Calculated properties

Sn_4 cluster adsorbed on Cu(111), lowest-energy geometry found, no chemical reaction with the support / DFT (PBEsol) (remark: the same calculation in r2SCAN+rVV10 missed its lab check; a larger cell may hold a lower, longer shape) / −E<sub>form</sub> per atom of the adsorbed cluster, relative to isolated adatoms (positive = stable): 0.38 eV / detachment energy of one atom to an isolated adatom: 0.61 eV / binding energy relative to separate adsorbed clusters of 2 and 2 atoms (positive if bound): 0.76 eV
a 2-atom Sn cluster on monolayer MoS2, lowest form found, unreacted with the surface / HSE06+D3(BJ)//r2SCAN+rVV10 (remark: the same calculation in r2SCAN+rVV10 missed its lab check) / −E<sub>form</sub> per atom of the adsorbed cluster, relative to isolated adatoms (positive = stable): 0.80 eV / detachment energy of one atom to an isolated adatom: 1.60 eV / E<sub>b</sub>/n relative to isolated gas-phase atoms (positive = bound): 2.16 eV
adsorbed cobalt cluster of 4 atoms on clean distorted cubic TaN(100), lowest-energy geometry found, no chemical reaction with the support / RPBE (remark: the same calculation in r2SCAN+rVV10 missed its lab check; a soft, vacancy-free slab, unlike the real crystal; the flat form isn't level) / −E<sub>form</sub> per atom of the adsorbed cluster, relative to isolated adatoms (positive = stable): 0.60 eV / detachment energy of one atom to an isolated adatom: 0.96 eV / E<sub>form</sub> per atom (vs. bulk metal): 1.25 eV / E<sub>b</sub>/n relative to isolated gas-phase atoms (positive = bound): 3.11 eV / binding energy relative to separate adsorbed clusters of 2 and 2 atoms (positive if bound): 1.12 eV
copper cluster (2 atoms) on SiO<sub>2</sub> (α-cristobalite, (101) surface, 4.9 Si-CH<sub>3</sub> per nm²), lowest-energy geometry found, no chemical reaction with the support / rev-vdW-DF2 (remark: the same calculation in r2SCAN+rVV10 missed its lab check; a cluster changed between flat and heaped in this method) / −E<sub>form</sub> per atom of the adsorbed cluster, relative to isolated adatoms (positive = stable): 1.22 eV / detachment energy of one atom to an isolated adatom: 2.44 eV / E<sub>form</sub> per atom (vs. bulk metal): 2.12 eV / E<sub>b</sub>/n relative to isolated gas-phase atoms (positive = bound): 1.47 eV
cluster of 2 Ta atoms on a single layer of 1T-PtSe<sub>2</sub>, putative global minimum, including any reaction with the surface / rev-vdW-DF2 (remark: the same calculation in r2SCAN+rVV10 missed its lab check; an atom lies within the surface; it reacts with the surface, and a lower structure may well be missing) / −E<sub>form</sub> per atom of the adsorbed cluster, relative to isolated adatoms (positive = stable): 0.46 eV / E<sub>form</sub> per atom (vs. bulk metal): 0.36 eV / E<sub>b</sub>/n relative to isolated gas-phase atoms (positive = bound): 7.90 eV
cluster of 3 Pt atoms on TiN(111) where the next N layer is replaced in full by O, lowest-energy geometry found, no chemical reaction with the support / DFT (PBEsol) (remark: the same calculation in r2SCAN+rVV10 missed its lab check; a much lower form may have been missed; rests on an intact structure that is metastable against reacting with the surface; an idealized termination) / −E<sub>form</sub> per atom of the adsorbed cluster, relative to isolated adatoms (positive = stable): 1.62 eV / detachment energy of one atom to an isolated adatom: 3.16 eV / E<sub>form</sub> per atom (vs. bulk metal): 2.76 eV
6-atom iridium nucleus on the clean MgO(100) surface, lowest-energy geometry found, no chemical reaction with the support / HSE06+D3(BJ)//r2SCAN+rVV10 (remark: the same calculation in r2SCAN+rVV10 missed its lab check) / −E<sub>form</sub> per atom of the adsorbed cluster, relative to isolated adatoms (positive = stable): 2.36 eV / E<sub>b</sub>/n relative to isolated gas-phase atoms (positive = bound): 4.42 eV / binding energy relative to separate adsorbed clusters of 4 and 2 atoms (positive if bound): 4.51 eV
a 4-atom Mo cluster on bare Si0.5Ge0.5(100), with buckled dimers (p(2×2)), lowest form found, unreacted with the surface / r2SCAN+rVV10 (remark: this method missed its lab check; may include a change of the surface itself; an atom lies within the surface; a much lower form may have been missed; rests on an intact structure that is metastable against reacting with the surface; the flat form isn't level) / −E<sub>form</sub> per atom of the adsorbed cluster, relative to isolated adatoms (positive = stable): 0.63 eV / detachment energy of one atom to an isolated adatom: 0.87 eV / E<sub>form</sub> per atom (vs. bulk metal): 1.51 eV / E<sub>b</sub>/n relative to isolated gas-phase atoms (positive = bound): 4.48 eV / binding energy relative to separate adsorbed clusters of 2 and 2 atoms (positive if bound): 0.61 eV
Ag_4 cluster adsorbed on Ru(0001), lowest-energy geometry found, no chemical reaction with the support / DFT (PBEsol) (remark: the same calculation in r2SCAN+rVV10 missed its lab check) / −E<sub>form</sub> per atom of the adsorbed cluster, relative to isolated adatoms (positive = stable): 0.15 eV / detachment energy of one atom to an isolated adatom: 0.22 eV / E<sub>form</sub> per atom (vs. bulk metal): -0.01 eV / E<sub>b</sub>/n relative to isolated gas-phase atoms (positive = bound): 3.10 eV / binding energy relative to separate adsorbed clusters of 2 and 2 atoms (positive if bound): 0.34 eV
Ru_4 cluster adsorbed on W(110), lowest-energy geometry found, no chemical reaction with the support / RPBE (remark: the same calculation in r2SCAN+rVV10 missed its lab check) / −E<sub>form</sub> per atom of the adsorbed cluster, relative to isolated adatoms (positive = stable): 0.01 eV / detachment energy of one atom to an isolated adatom: 0.08 eV / E<sub>form</sub> per atom (vs. bulk metal): -0.17 eV / E<sub>b</sub>/n relative to isolated gas-phase atoms (positive = bound): 6.14 eV / binding energy relative to separate adsorbed clusters of 2 and 2 atoms (positive if bound): 0.37 eV
a 2-atom Ir cluster on Si(110), with one H on each top Si atom, lowest form found, including any reaction with the surface / HSE06+D3(BJ)//r2SCAN+rVV10 (remark: the same calculation in r2SCAN+rVV10 missed its lab check; it reacts with the surface, and a lower structure may well be missing) / −E<sub>form</sub> per atom of the adsorbed cluster, relative to isolated adatoms (positive = stable): 0.90 eV / E<sub>b</sub>/n relative to isolated gas-phase atoms (positive = bound): 6.03 eV
4-atom Ru cluster on bare β-Si<sub>3</sub>N<sub>4</sub>(0001), lowest-energy geometry found, no chemical reaction with the support / rev-vdW-DF2 (remark: the same calculation in r2SCAN+rVV10 missed its lab check; the surface is metastable, as it has a lower form) / −E<sub>form</sub> per atom of the adsorbed cluster, relative to isolated adatoms (positive = stable): 0.38 eV / E<sub>form</sub> per atom (vs. bulk metal): 1.20 eV / E<sub>b</sub>/n relative to isolated gas-phase atoms (positive = bound): 5.96 eV / binding energy relative to separate adsorbed clusters of 2 and 2 atoms (positive if bound): 0.34 eV
a 4-atom Ti cluster on bare GaN(10-10), lowest form found, unreacted with the surface / rev-vdW-DF2 (remark: the same calculation in r2SCAN+rVV10 missed its lab check; a much lower form may have been missed; rests on an intact structure that is metastable against reacting with the surface; the flat form isn't level) / −E<sub>form</sub> per atom of the adsorbed cluster, relative to isolated adatoms (positive = stable): 0.00 eV / detachment energy of one atom to an isolated adatom: -0.19 eV / E<sub>form</sub> per atom (vs. bulk metal): 0.53 eV / E<sub>b</sub>/n relative to isolated gas-phase atoms (positive = bound): 4.86 eV
Rh_4 cluster adsorbed on Ti(0001), lowest-energy geometry found, no chemical reaction with the support / DFT (PBEsol) (remark: the same calculation in r2SCAN+rVV10 missed its lab check; includes a change of the slab's own moment; the program warned about an electronic state; the slab's magnetism may be an artefact) / −E<sub>form</sub> per atom of the adsorbed cluster, relative to isolated adatoms (positive = stable): -0.04 eV / detachment energy of one atom to an isolated adatom: -0.03 eV / E<sub>form</sub> per atom (vs. bulk metal): -0.94 eV / E<sub>b</sub>/n relative to isolated gas-phase atoms (positive = bound): 7.62 eV / binding energy relative to separate adsorbed clusters of 2 and 2 atoms (positive if bound): 0.06 eV
4-atom Mn cluster on single-layer hexagonal BN, lowest-energy geometry found, no chemical reaction with the support / r2SCAN+rVV10 (remark: this method missed its lab check) / −E<sub>form</sub> per atom of the adsorbed cluster, relative to isolated adatoms (positive = stable): 1.02 eV / detachment energy of one atom to an isolated adatom: 2.01 eV / E<sub>b</sub>/n relative to isolated gas-phase atoms (positive = bound): 1.18 eV / binding energy relative to separate adsorbed clusters of 2 and 2 atoms (positive if bound): 2.63 eV
Fe_4/ML-WSe<sub>2</sub> (ML = monolayer), lowest-energy geometry found, no chemical reaction with the support / HSE06+D3(BJ)//r2SCAN+rVV10 (remark: the same calculation in r2SCAN+rVV10 missed its lab check) / −E<sub>form</sub> per atom of the adsorbed cluster, relative to isolated adatoms (positive = stable): 1.06 eV / E<sub>b</sub>/n relative to isolated gas-phase atoms (positive = bound): 1.55 eV
cluster of 3 Re atoms on the bare (0001) surface of α-Al<sub>2</sub>O<sub>3</sub>, lowest-energy geometry found, no chemical reaction with the support / DFT (PBEsol) (remark: the same calculation in r2SCAN+rVV10 missed its lab check) / −E<sub>form</sub> per atom of the adsorbed cluster, relative to isolated adatoms (positive = stable): 3.32 eV / detachment energy of one atom to an isolated adatom: 4.53 eV / E<sub>form</sub> per atom (vs. bulk metal): 3.98 eV / E<sub>b</sub>/n relative to isolated gas-phase atoms (positive = bound): 4.81 eV
Co_3 on unpassivated Ge(100) p(2×2) (buckled-dimer reconstruction), putative global minimum, including any reaction with the surface / r2SCAN+rVV10 (remark: this method missed its lab check; an atom lies within the surface; may include a change of the surface itself; it reacts with the surface, and a lower structure may well be missing) / −E<sub>form</sub> per atom of the adsorbed cluster, relative to isolated adatoms (positive = stable): 0.56 eV
6-atom palladium nucleus on the clean AlN(10-10) surface, lowest-energy geometry found, no chemical reaction with the support / DFT (PBEsol) (remark: the same calculation in r2SCAN+rVV10 missed its lab check; a larger cell may hold a lower, longer shape) / −E<sub>form</sub> per atom of the adsorbed cluster, relative to isolated adatoms (positive = stable): 0.62 eV / detachment energy of one atom to an isolated adatom: 1.04 eV / E<sub>form</sub> per atom (vs. bulk metal): 0.77 eV / E<sub>b</sub>/n relative to isolated gas-phase atoms (positive = bound): 3.68 eV / binding energy relative to separate adsorbed clusters of 4 and 2 atoms (positive if bound): 1.70 eV / binding energy relative to separate adsorbed clusters of 3 and 3 atoms (positive if bound): 1.88 eV
4-atom Au cluster on bare β-Mo<sub>2</sub>N(001), lowest-energy geometry found, no chemical reaction with the support / DFT (PBEsol) (remark: the same calculation in r2SCAN+rVV10 missed its lab check) / −E<sub>form</sub> per atom of the adsorbed cluster, relative to isolated adatoms (positive = stable): -0.10 eV / detachment energy of one atom to an isolated adatom: 0.21 eV / E<sub>form</sub> per atom (vs. bulk metal): -0.14 eV / E<sub>b</sub>/n relative to isolated gas-phase atoms (positive = bound): 3.88 eV / binding energy relative to separate adsorbed clusters of 2 and 2 atoms (positive if bound): 3.21 eV
Ti_4 cluster on graphene, lowest-energy geometry found, no chemical reaction with the support / DFT (PBEsol) (remark: the same calculation in r2SCAN+rVV10 missed its lab check) / −E<sub>form</sub> per atom of the adsorbed cluster, relative to isolated adatoms (positive = stable): 1.64 eV / detachment energy of one atom to an isolated adatom: 2.04 eV / E<sub>form</sub> per atom (vs. bulk metal): 2.09 eV / E<sub>b</sub>/n relative to isolated gas-phase atoms (positive = bound): 3.74 eV / binding energy relative to separate adsorbed clusters of 2 and 2 atoms (positive if bound): 2.38 eV
Al_2 cluster adsorbed on Ag(111), lowest-energy geometry found, no chemical reaction with the support / r2SCAN+rVV10 (remark: this method missed its lab check) / −E<sub>form</sub> per atom of the adsorbed cluster, relative to isolated adatoms (positive = stable): 0.33 eV / detachment energy of one atom to an isolated adatom: 0.66 eV / E<sub>form</sub> per atom (vs. bulk metal): 0.77 eV / E<sub>b</sub>/n relative to isolated gas-phase atoms (positive = bound): 2.97 eV
Co_3 cluster adsorbed on Ta(110), lowest-energy geometry found, no chemical reaction with the support / r2SCAN+rVV10 (remark: this method missed its lab check) / −E<sub>form</sub> per atom of the adsorbed cluster, relative to isolated adatoms (positive = stable): 0.02 eV / detachment energy of one atom to an isolated adatom: 0.06 eV / E<sub>b</sub>/n relative to isolated gas-phase atoms (positive = bound): 4.67 eV